1. Ba2PdAl7 (P-4m2): r2SCAN meta-GGA resistivity–mean free path product along the worst axis 32.4 ×10⁻¹⁶ Ω m²
2. BaInGa (P-6m2): r2SCAN meta-GGA resistivity–mean free path product along the worst axis 65.8 ×10⁻¹⁶ Ω m²
3. Ba4RhO (Cmcm): r2SCAN meta-GGA resistivity–mean free path product along the worst axis 167 ×10⁻¹⁶ Ω m²
4. U2Cu4As5 (I4/mmm): r2SCAN meta-GGA resistivity–mean free path product along the worst axis 130 ×10⁻¹⁶ Ω m²
5. SrCa7Mn5Ti3O23 (P1): r2SCAN+U resistivity–mean free path product along the worst axis 170 ×10⁻¹⁶ Ω m², transport spin polarization 100 %
6. Nb6WPt (I4/mmm): r2SCAN meta-GGA resistivity–mean free path product along the worst axis 14.7 ×10⁻¹⁶ Ω m²
7. CaCuSn2 (P2_1/m): r2SCAN meta-GGA resistivity–mean free path product along the worst axis 60.3 ×10⁻¹⁶ Ω m²
8. Ti2WSn (P4/mmm): r2SCAN meta-GGA resistivity–mean free path product along the worst axis 27.8 ×10⁻¹⁶ Ω m²